Calculated properties

According to rigid-ion Morse (force field), SnZr3Sr4O12 in P4/m (remark: doubtful: the cell and its end members may not have kept one structure) has an energy of mixing from SrSnO3 and SrZrO3 in the I4/mcm structure of 1.178 meV/atom.